DFT results

WFe3V4 [Im-3m] by r2SCAN meta-GGA (remark: doubtful) -> mass density 8.736 g cm⁻³, average nearest-neighbor distance ⟨dNN⟩ 2.578 Å, a-axis lattice constant 5.954 Å, average distance between W and its 8 nearest neighbours 2.578 Å, average distance between Fe and its 8 nearest neighbours 2.578 Å
Mo2Ta2Nb3 [R-3m] by r2SCAN meta-GGA -> mass density 11.48 g cm⁻³, average nearest-neighbor distance ⟨dNN⟩ 2.743 Å, a-axis lattice constant 4.606 Å, c lattice constant 19.67 Å, mean distance d_avg of the 14 nearest atoms from the Ta site 3.006 Å
Cd4TeSe3 [P-43m] by r2SCAN meta-GGA -> mass density 5.554 g cm⁻³, average nearest-neighbor distance ⟨dNN⟩ 2.689 Å, a-axis lattice constant 6.244 Å, average distance between Te and its 4 nearest neighbours 2.797 Å, average distance between Se and its 4 nearest neighbours 2.674 Å
hafnium indium carbide (Hf2InC) [R-3m] by r2SCAN meta-GGA -> mass density 11.43 g cm⁻³, average nearest-neighbor distance ⟨dNN⟩ 2.484 Å, a-axis lattice constant 3.313 Å, c lattice constant 22.18 Å, mean distance d_avg of the 12 nearest atoms from the In site 3.222 Å; vs experimental value: Hf2InC (P63/mmc): density = 11.57 g/cm³ (theoretical density from lattice parameters)
Cu4K3RbO4 [Imm2] by HSE06 hybrid DFT -> mass density 3.180 g cm⁻³, average nearest-neighbor distance ⟨dNN⟩ 2.121 Å, a-axis lattice constant 5.235 Å, cell length b 10.12 Å, c lattice constant 10.27 Å, average distance between K and its 2 nearest neighbours 2.720 Å
cadmium carbodiimide (CdCN2) [R-3m] by r2SCAN meta-GGA -> mass density 7.231 g cm⁻³, average nearest-neighbor distance ⟨dNN⟩ 1.954 Å, a-axis lattice constant 2.692 Å, c lattice constant 16.73 Å, mean distance d_avg of the 6 nearest atoms from the C site 1.784 Å
Zr2HfK3Te6 [Cm] by r2SCAN meta-GGA -> mass density 5.461 g cm⁻³, average nearest-neighbor distance ⟨dNN⟩ 3.057 Å, a-axis lattice constant 7.191 Å, cell length b 12.45 Å, c lattice constant 8.779 Å, lattice angle β of the conventional cell 105.8 deg
TaWSi2 [P-6m2] by r2SCAN meta-GGA -> mass density 11.35 g cm⁻³, average nearest-neighbor distance ⟨dNN⟩ 2.548 Å, a-axis lattice constant 3.098 Å, c lattice constant 7.408 Å, mean distance d_avg of the 6 nearest atoms from the Ta site 2.630 Å
PbNiIrCd [F-43m] by r2SCAN meta-GGA -> mass density 14.02 g cm⁻³, average nearest-neighbor distance ⟨dNN⟩ 2.800 Å, a-axis lattice constant 6.466 Å, mean distance d_avg of the 8 nearest atoms from the Ir site 2.800 Å
GaZr2 [I4/mcm] by r2SCAN meta-GGA -> mass density 6.857 g cm⁻³, average nearest-neighbor distance ⟨dNN⟩ 2.826 Å, a-axis lattice constant 6.701 Å, c lattice constant 5.440 Å, mean distance d_avg of the 10 nearest atoms from the Ga site 2.847 Å; vs experimental value: a = 6.712, c = 5.443 Å (CuAl2 type)
TbGeBi [Cmcm] by DFT (PBEsol) -> mass density 9.854 g cm⁻³, average nearest-neighbor distance ⟨dNN⟩ 2.935 Å, a-axis lattice constant 4.459 Å, cell length b 16.08 Å, c lattice constant 4.141 Å, mean distance d_avg of the 12 nearest atoms from the Tb site 3.286 Å
VCa3O4 [Cmmm] by HSE06 hybrid DFT (remark: not the ground state) -> mass density 3.841 g cm⁻³, average nearest-neighbor distance ⟨dNN⟩ 2.303 Å, a-axis lattice constant 6.563 Å, cell length b 9.322 Å, c lattice constant 3.324 Å, average distance between Ca and its 6 nearest neighbours 2.354 Å
Zn4PbTe5 [Imm2] by r2SCAN meta-GGA -> mass density 5.811 g cm⁻³, average nearest-neighbor distance ⟨dNN⟩ 2.694 Å, a-axis lattice constant 4.373 Å, cell length b 23.17 Å, c lattice constant 6.242 Å, mean distance d_avg of the 4 nearest atoms from the Pb site 3.124 Å
Mg6Te5S [Pm] by r2SCAN meta-GGA -> mass density 3.564 g cm⁻³, average nearest-neighbor distance ⟨dNN⟩ 2.681 Å, a-axis lattice constant 7.764 Å, cell length b 4.481 Å, c lattice constant 11.23 Å, lattice angle β of the conventional cell 103.3 deg
Cd3MgS4 [Pmm2] by r2SCAN meta-GGA -> mass density 4.121 g cm⁻³, average nearest-neighbor distance ⟨dNN⟩ 2.497 Å, a-axis lattice constant 4.121 Å, cell length b 8.237 Å, c lattice constant 5.814 Å, mean distance d_avg of the 4 nearest atoms from the S site 2.522 Å
Zr3HfBr8 [R3m] by HSE06+D3 -> mass density 6.058 g cm⁻³, average nearest-neighbor distance ⟨dNN⟩ 2.707 Å, a-axis lattice constant 7.004 Å, c lattice constant 21.12 Å, mean distance d_avg of the 3 nearest atoms from the Br site 2.717 Å